Calculated properties

| Formula | Symmetry | Case | Method | Remark | Result |
|---|---|---|---|---|---|
| amorphous phase of In-Ga-Zn-O with 10:1:1 cation stoichiometry | - | O atom (bonded to 3 In; 2.26 Å from the defect) at an O vacancy holding two H (charge +2; as one H on metal and a hydroxyl; the missing O was bonded to 2 In and 1 Ga; nearest metals Ga at 1.8 Å, In at 2.0 Å, In at 2.3 Å, In at 3.2 Å and In at 3.5 Å) | LAK on r2SCAN geometries | such values missed their lab check; a learned potential made the glass | C_Q (e²qQ/h) of ¹⁷O 3.76 MHz |
| W solute occupying a host-atom site in the Σ5 (210)/[001] symmetric tilt GB of fcc Cu | - | boundary area 0.14 nm² per tungsten atom, laterally clamped tension normal to the boundary at 0 K, bicrystal with 30 sites, least width 3.6 Å, boundary spacing 12 Å, clean bicrystal length as gauge length, tension counted positive | DFT-PBEsol | - | tensile stress at 0% strain -4.2 GPa; tensile stress at 3% strain 2.9 GPa; tensile stress at 6% strain 8.9 GPa; tensile stress at 9% strain 13.6 GPa; tensile stress at 12% strain 17.2 GPa; tensile stress at 15% strain 19.8 GPa |
| Q³ α-cristobalite SiO2(101) surface (4.9 SiOH nm⁻²) | - | band of the O-H stretch of weakly hydrogen-bonded OH bonded to Si (the lower in wavenumber of 2 such; 2 modes per cell) at the reacting site after the step O-H* + RuCpEt(CO)2 → O-Ru(C5H5)(CO)2* + C2H6, slab model with a cell area of 1.6 nm² | r2SCAN+rVV10 | the product may have lower forms | ⟨d⟩ of the stretching bonds 0.965 Å; Cartesian interatomic force constant along the bond 48.4 eV/Å²; hydrogen-bonded H···O separation 2.45 Å |
| thermal ALD of Rh on Rh(100) from [RhCl(CO)2]2, then B2H6 | - | doses: 10 Pa for 2 s then 100 Pa for 10 s, with 5 s purges | a mean-field microkinetic model on r2SCAN+rVV10//rev-vdW-DF2 (worse than guessing on published processes) | this model missed its lab check; the model has no sink for the precursor's carbon, so any that stays limits growth; saturation is unsure, as dense layers rebuild the surface; self-limited growth, with solid RhB favoured | net Rh loading per cycle at T = 100 °C 1.3 atoms/nm² |
| H-passivated Si(100)-2×1 surface made up of H–Si–Si–H dimers | - | band of the Si-Si stretch of Si bonded to three C and Si (mixed with the motion of the slab's own bonds; one mode per cell) at the reacting site after the step Si-H* + SiMe3(NMe2) → Si-SiMe3* + HNMe2, slab model with a cell area of 1.2 nm² | r2SCAN+rVV10 | the product may have lower forms; less sure, as it couples to atoms that were held | share of the assigned vibration in the band 66 % |
| monoclinic Ga2O3 | - | pair made of a Cl-for-O substitution and a Fe-for-Ga substitution (Cl_{O}–Fe_{Ga}), charge +1, spin 5/2, on the O site with 3 Ga at a mean 1.91 Å and the Ga site with 6 O at a mean 2.00 Å, about C1 symmetry, nucleus: Cl with 2 Ga at 2.27 to 2.40 Å and 1 Fe at 2.40 Å, part of the defect, 2.4 Å from the atom with the most spin | PBEsol on HSE06 geometries | - | quadrupolar coupling constant CQ of chlorine-35 -15.3 MHz; Voronoi spin population of the atom 0.076 electrons |
| amorphous Ga-Zn oxide (Ga:Zn = 1:1) | - | O atom (bonded to 3 Ga at 1.83 to 1.89 Å), defect-free, quenched sample 7 | DFT-r2SCAN | such values missed their lab check; a learned potential made the glass | C_Q (e²qQ/h) of ¹⁷O 4.98 MHz; EFG asymmetry parameter η 0.34 |
| V_O near the interface of SiO2 on Si0.75Ge0.25(110), Si0.75Ge0.25 lattice-matched in plane to Si | - | 0.3 Å deep in the a-SiO2 layer measured from interface 1, bonded to 2 Si | DFT-HSE06 | one site in one model; one charge is only metastable; includes a wider rearrangement of the stack; this method missed its lab check | E(0/-1) − EV, with EV of Si0.75Ge0.25 2.62 eV; energy from the 0/-1 defect transition level up to the Si0.75Ge0.25 CBM -1.73 eV; Et − Ev (0/-1), a-SiO2 6.43 eV; depth of the (0/-1) defect level below the conduction band edge of amorphous SiO2 1.04 eV; E(0/-2) − EV, with EV of Si0.75Ge0.25 1.79 eV; energy from the 0/-2 defect transition level up to the Si0.75Ge0.25 CBM -0.90 eV |
| m-ZrO2 | - | pair made of a C-for-O substitution and a Si-for-Zr substitution (C_{O}–Si_{Zr}), charge +3, spin 1/2, on the O site with 3 Zr at a mean 2.09 Å, about C1 symmetry, nucleus: C with 2 O at 1.33 to 1.37 Å, 1 Si at 1.85 Å and 1 Zr at 2.73 Å, part of the defect and with the most spin | DFT-HSE06 | - | smallest-magnitude principal value of the ¹³C hyperfine tensor 55.4 MHz; ¹³C hyperfine tensor eigenvalue with the second-largest absolute value 56.4 MHz; principal ¹³C hyperfine coupling constant of largest magnitude 215 MHz; core contribution to A_iso(¹³C) -58.6 MHz |
| protolytic elimination of CH4 from SiCl(CH3)2(OCH3) + CH3OH to form SiCl(CH3)(OCH3)2 in the gas phase | - | - | transition-state theory with Eckart tunneling on CCSD(T)//ωB97X-D3(BJ) | the same calculation in ωB97M-V missed its lab check on rates | decadic logarithm of the reaction rate constant in cm³ per molecule per second at 100 °C in the high-pressure limit -37.7; decadic logarithm of the reaction rate constant in cm³ per molecule per second at 200 °C in the high-pressure limit -33.0; decadic logarithm of the reaction rate constant in cm³ per molecule per second at 300 °C in the high-pressure limit -29.9; decadic logarithm of the reaction rate constant in cm³ per molecule per second at 400 °C in the high-pressure limit -27.7 |
| Ga3AlP4 | P-43m, #215 | Sc-for-Ga substitution (Sc_{Ga}), alloy with ordered site occupancies | DFT-HSE06 | - | r_min(Sc–P), charge state q = 0 2.50 Å; Sc displacement from the ideal lattice site, charge state 0 0.02 Å |
| bare AlN(10-10) | - | Si atom (in H7NSi3; bonded to 3 H and N) of reacted trisilylamine (split into H7NSi3 (on N) and 2 × H (on Al)), coverage 1.08 per nm² | r2SCAN on r2SCAN+rVV10 geometries | other products may be lower | initial-state Bader charge of Si (no core hole) 2.73 e; atoms-in-molecules (AIM) charge on Si with the core vacancy present and its charge counted 2.09 e; ΔN_Bader of the adsorbate (core-hole state minus ground state, overestimates charge transfer) 0.19 |
| clean (101)-oriented anatase-type TiO2 surface | - | Cl atom (bonded to Hf) of intact adsorbed HfCl4, θ = 0.86 nm⁻² | PBEsol ΔSCF on r2SCAN+rVV10 geometries | not checked against measurements | Cl 2p3/2 binding energy shift relative to Cl bonded to Hf in gas-phase HfCl4 -2.63 eV |
| the transition state of the gas-phase protolysis Si(OCH3)4 + N2H4 → Si(NHNH2)(OCH3)3 + CH3OH | - | singlet path | ωB97X-D3(BJ) | - | absolute value of the imaginary frequency 1111 1/cm; Σq_Hirshfeld (atoms of reactant 1) -0.15 e |
| a free-standing (100) film of 8 cation layers cut from rock salt (Fm-3m) MgO | - | 2×2 cell, with 4 HF taken up on each face per 35 Å² cell | r2SCAN+rVV10 | not checked against measurements | surface energy γ (mean of both faces, relative to the crystal and free HF at 0 K) -1.90 J/m²; ΔE vs. bulk rock salt (Fm-3m) and free HF, 0 K -260.4 meV per cation; [E(slab + n HF) − E(bare slab) − n E(HF)]/n -1.744 eV |
| WC | P-6m2, #187 | migration of the S interstitial, in its stable configuration S displaces C and occupies its site, at the highest-energy transition state for 3D diffusion, S coordinated by 3 W and 6 C | DFT-r2SCAN | rough, from a coarse k-mesh | Ω_rel 17.9 Å^3 |